cyclo[CCHCHCHCH]* → CHCHCHCHC* on Mo(321) | rev-vdW-DF2 (remark: not checked against measurements) | ΔE_rxn (species adsorbed separately): -0.50 eV
the reaction COH* → CO* + H* on Ni(111) | optB88-vdW//rev-vdW-DF2 (remark: not checked against measurements) | ΔE_rxn (species adsorbed separately): -1.02 eV
Ta(HBr)(NH)* dissociation into Ta(NH)* + HBr* on the nitrogen-terminated (101̄1) surface of ε-TaN | rev-vdW-DF2 (remark: this method puts whole depositions too far uphill) | ΔE_rxn (species adsorbed separately): -0.22 eV
aminated monoclinic HfO2(001), with 3.8 bridging NH2 and 3.8 bridging OH per nm², etch step *Hf + *OH + HF(g) + HF(g) → *Hf-F + HF(g) + H2O(g) (HF turning OH into H2O, with a second HF as the proton's relay), 1.06 nm² cell | r2SCAN+rVV10 (remark: not checked against measurements; other bonds change too; the surface is metastable, as it has a lower form) | ΔEr from isolated reactants to desorbed products: -0.32 eV | energy change from the separated reactants to the products as adsorbed, desorption not included: -2.29 eV | energy required to desorb both product molecules into the gas phase: 1.97 eV
surface step CH₃C(C)CH₂* + O* → CH₃C(C)CH* + OH* on the (0001) face of ruthenium | r2SCAN+rVV10//rev-vdW-DF2 (remark: not checked against measurements) | ΔE_rxn (species adsorbed separately): 0.54 eV
reaction Al(MeCp)(CH3)* → Al(MeCp)* + CH3* on Al/Sc-terminated Al3Sc(111) | r2SCAN+rVV10//rev-vdW-DF2 (remark: this method puts whole depositions too far uphill) | ΔE_rxn (species adsorbed separately): -0.29 eV
a-SiO₂ (4.1 OH/nm²), reaction HexSH → C6H13S* + H* (by S-H scission, opening one of the surface's Si-O bonds; HexSH = hexanethiol), in-plane cell area 1.45 nm² | HSE06-D3(BJ)//r2SCAN+rVV10 (remark: not checked against measurements; one patch of a glass that a learned potential made; the slab has a lower form) | reaction energy from the separated reactants to the adsorbed products: -0.36 eV
reaction Pt(MeCp)(CH3)3* + O* → Pt(MeCp)(CH2)(CH3)2* + OH* on Pt(111) | rev-vdW-DF2 (remark: this method puts whole depositions too far uphill) | ΔE_rxn (species adsorbed separately): -1.49 eV
Si₃N₄ glass, reaction Si-N + H2 → Si-H + H-N of one molecule with one Si-N bond, one 1.66 Å bond screened for low saddle-point and product energies, nearest neighbours 4 N for the attacked Si and 2 Si for the leaving N, whose bond angle is 113° | rev-vdW-DF2 on r2SCAN+rVV10 geometries (remark: the same calculation in r2SCAN+rVV10 missed its lab check on reaction energies; a learned potential made the glass; the attacked bond doesn't fully break) | overall reaction energy from the free gas molecule and guest-free glass to the product (negative if downhill): -0.24 eV
pristine GaN(101̄0), etch step (*N)2(*NH)GaCl → the surface without it + GaCl(g) (GaCl leaving; once the site has reacted with 1 HCl), A_cell = 0.99 nm² | rev-vdW-DF2//r2SCAN+rVV10 (remark: not checked against measurements) | reaction energy for infinitely separated products: 5.93 eV | E_des of the gaseous product: 2.74 eV
clean Cu(111) surface, reaction MeSH → CH3S* + H* (by C-H scission; MeSH = methanethiol), in-plane cell area 0.88 nm² | rev-vdW-DF2//r2SCAN+rVV10 (remark: not checked against measurements) | reaction energy from the separated reactants to the adsorbed products: 0.12 eV
bare TiN(100), reaction HfCp2Me2 → Hf(C5H5)2Me* + Me* (HfCp2Me2 = bis(cyclopentadienyl)dimethylhafnium), 1.16 nm² cell | optB88-vdW//r2SCAN+rVV10 (remark: not checked against measurements) | reaction energy from the separated reactants to the adsorbed products: -0.27 eV